Computed values

GaAs (gallium(III) arsenide) (#216), S_As substitutional defect in the As core of a pure-edge Lomer dislocation, Burgers vector 1/2⟨110⟩, line along ⟨110⟩, glide plane (001), core structure: 5/7 ring, one defect per 16.0 Å of line
functional: r2SCAN
remark: the crystal between the cell's cores is strongly sheared
distance from S to its nearest atom (at the core, charge +1): 2.34 Å
Löwdin charge of S (at the core, charge +1): -0.05 e
distance of its best site from the core's centre (charge +1): 4.3 Å
excess Voronoi volume of its best site in the clean core (charge +1): -10.4 %